First-principles data

Compound & Symmetry & Method & Remark & Highest phonon wavenumber at q = 0 (without LO–TO splitting) [1/cm] \\
\hline
ordered Ga$_{0.4}$Al$_{0.6}$As$_{0.2}$Sb$_{0.8}$ & Cm & PET-OMat-S (machine-learned potential) & without LO-TO splitting & 329 \\
ordered Rb$_{0.8}$K$_{0.2}$F & I4/m & SevenNet-0 (machine-learned potential) & without LO-TO splitting & 187 \\
GaAl$_{2}$N$_{2}$P & P3m1 & DFT-PBEsol & without LO-TO splitting & 696 \\
RuFeRhGa & F-43m & DFT (r2SCAN) & without LO-TO splitting & 238 \\
Sc$_{2}$Rh$_{4}$ZnSn & R-3m & PET-OMat-S (machine-learned potential) & without LO-TO splitting & 244 \\
HgZn2SSe2 & Cm & Stillinger-Weber (force field) & without LO-TO splitting & 431 \\
La$_{8}$AgSn$_{2}$ & C2/m & DFT-PBEsol & without LO-TO splitting & 136 \\
FeTa$_{2}$O$_{6}$ & C2/m & DFT-PBEsol & without LO-TO splitting & 832 \\
TaW$_{4}$Mo$_{5}$ & P4/mmm & PET-MAD-S 1.6 (machine-learned potential) & without LO-TO splitting & 240 \\
Ti2PtNiAl2 & P-6m2 & EAM (force field) & without LO-TO splitting & 319 \\
Mn$_{2}$ZrGe$_{2}$ & I4/mmm & DFT-PBEsol & without LO-TO splitting & 323 \\
TaNb4Ru5 & P4/m & DFT-PBEsol & without LO-TO splitting & 237 \\
Sc8C2N3 & C2/m & DFT-PBEsol & without LO-TO splitting & 588 \\
Mg$_{5}$LaY$_{2}$ & I4/mmm & DFT-PBEsol & without LO-TO splitting & 228 \\
LaRuCo$_{2}$ & R3m & SevenNet-l3i5 (machine-learned potential) & without LO-TO splitting & 248 \\
Y$_{5}$PtZn$_{4}$ & P4/mmm & PET-OMat-S (machine-learned potential) & without LO-TO splitting & 176 \\
PdAgSn$_{2}$ & P-3m1 & MACE-MPA-0 (machine-learned potential) & without LO-TO splitting & 174 \\
ordered Cd$_{0.6}$Zn$_{0.4}$S$_{0.6}$Te$_{0.4}$ & Cm & DFT-PBEsol & without LO-TO splitting & 304 \\
Au$_{2}$Cu$_{13}$ & P-1 & EAM (force field) & without LO-TO splitting & 245 \\
PtAg5 & P-62m & DFT-PBEsol & without LO-TO splitting & 183 \\
TiAgIn & C2/m & PET-OMat-S (machine-learned potential) & without LO-TO splitting & 217 \\
Ti$_{2}$Mo$_{2}$Ru & I4/mmm & PET-MAD-S 1.6 (machine-learned potential) & without LO-TO splitting & 319 \\
Cr2AgS4 & C2/m & DFT-PBEsol & without LO-TO splitting & 342 \\
Sr$_{2}$Ga$_{2}$Ge & C2/m & PET-MAD-S 1.6 (machine-learned potential) & without LO-TO splitting & 269 \\
Cs2Pb2STe2 & C2/m & DFT-PBEsol & without LO-TO splitting & 238 \\
Nb$_{5}$In$_{2}$ & C2/m & MACE-MPA-0 (machine-learned potential) & without LO-TO splitting & 184 \\
CaZnPtGe$_{2}$ & I-4m2 & PET-OMat-S (machine-learned potential) & without LO-TO splitting & 231 \\
Ca$_{3}$PtAl$_{3}$Sn$_{2}$ & P-62m & PET-MAD-S 1.6 (machine-learned potential) & without LO-TO splitting & 307 \\
Co$_{2}$AgAl$_{4}$ & R-3m & DFT-PBEsol & without LO-TO splitting & 364 \\
Bi3S4 & R-3m & rVV10 & without LO-TO splitting & 237 \\
Au$_{2}$Ag$_{6}$Sb & Immm & DFT-PBEsol & without LO-TO splitting & 160 \\
Sc2Ir6B & Fm-3m & PET-OMAD-S (machine-learned potential) & without LO-TO splitting & 692 \\